YInSe3 (space group R3m), sheet, 1 layer; PET-MAD-S 1.6+D3(BJ) (machine-learned potential); cleavage energy 0.46 J/m2
rhombohedral Pd6TeS5 (space group R32); r²SCAN; D(E) averaged from about 0.4 eV below to about 0.4 eV above EF 0.561 states/eV per atom
monoclinic Hf6ZrN7 (space group C2/m); r2SCAN+rVV10; D(E) averaged from about 0.4 eV below to about 0.4 eV above EF 0.302 states/eV per atom
tetragonal Ta2MoCo (space group P4/mmm); EAM (force field); lowest ω_opt(Γ) (< 0 if imaginary) 99.54 1/cm
Pt12PdIn3 (space group P4/mmm); r²SCAN; lattice constant a 4.005 Å; unit-cell parameter c 15.89 Å
tetragonal zircon BiVO4 (space group I4_1/amd); HSE; calculated max. energy gap near EF 3.720 eV; calculated highest occupied to lowest unoccupied eigenvalue gap 3.720 eV
monoclinic SrPt4P6 (space group C2/c), point defect As_P (site 3 of 3), substitution level 1/24; LDA (remark: doubtful: it includes the strain energy of another functional's geometry); substitutional energy 0.47 eV
eta-carbide-type Ti4Cu2O, point defect Ge_Cu, substitution level 1/8; GGA-PBEsol; substitutional energy -1.12 eV
orthorhombic TiVO4(110) surface (space group Pmma), 7.9-Å-thick slab; HSE (remark: doubtful); calculated E_gap 0.97 eV
orthorhombic ScAgZrS4 (space group Imma); HSE; cell volume per atom 22.2 Å3/atom
tetragonal AgAl(100) surface (space group P4/nmm), 7.1-Å-thick slab; HSE; calculated E_gap 0.00 eV
rhombohedral Ag2PbSnCl6 (space group R3), point defect v_Cl[0] (site 1 of 2), 30-site supercell; GGA-PBEsol; calculated max. energy gap near EF 1.237 eV; calculated highest occupied to lowest unoccupied eigenvalue gap 0.123 eV
tetragonal Rb5AuO2Po (space group P4/mmm), point defect v_Rb[0] (10-fold site), 36-site supercell; r²SCAN; average outward relaxation of the first-neighbor shell around the defect 0.140 Å; maximum host-atom displacement Δr_max 0.221 Å
Ta4Ga2N (space group Pbam), (100) surface, 3.6 Å film; HSE (remark: doubtful: it includes the strain energy of another functional's geometry); γ_surf 2.62 J/m2
monoclinic ordered Zn0.5Mg0.25Cd0.25S0.75Se0.25 (space group Pm); PET-OMat-S (machine-learned potential); cell volume per atom 23.2 Å3/atom
tetragonal NbCuAl(110) surface (space group I4mm), 16.2-Å-thick slab; MS1; D(E) averaged from about 0.2 eV below to about 0.2 eV above EF 0.466 states/eV per atom